Calculated properties

Within HSE06 (relaxed in HSE06), F interstitial in amorphous In-Ga-Zn-O (In:Ga:Zn = 5:1:6) (site where it relaxes to a fluoride ion in the -1 charge state, F coordinated to In (2.09 Å) and Zn (2.09 Å), Fermi level at the CBM, relative to ½F2) (remark: a learned potential made the glass; not checked against measurements; one site in one model) is found to have a formation energy at charge -1 of -3.01 eV.
Within HISS, amorphous indium gallium oxide (1:2 In:Ga) with one O replaced by N (O position with first-shell Ga at 1.84, 1.88 Å and In at 2.17 Å in the undefected host, EF at the CB minimum, (1/2)N2 and (1/2)O2 as energy references) (remark: a learned potential made the glass; not checked against measurements, and a related check on crystals missed; one site in one model; includes a lasting rearrangement of the glass) is found to have a formation energy at charge +1 of 5.87 eV.
Within RPBE//rev-vdW-DF2, TiI adsorbed on the Al-terminated Al3Ti(110) surface (remark: the same calculation in rev-vdW-DF2 missed its lab check) is found to have a formation energy E_f with respect to solid titanium and gaseous HI and H2 of -1.49 eV.
HCOO adsorbed on Ru(10-15) was studied in RPBE//rev-vdW-DF2 (remark: the same calculation in rev-vdW-DF2 missed its lab check), where its formation energy taking H2O(g), CH4(g) and H2(g) as reference states equals 0.80 eV.